Computed values

When LaNi2B2C (I4/mmm, #139) is calculated with optB86b-vdW, the volume is 11.6 Å³/atom. We ran r2SCAN+SOC on ordered Ta1.5Nb1.5In (I4mm, #107) and found that its volume is 18.8 Å³/atom.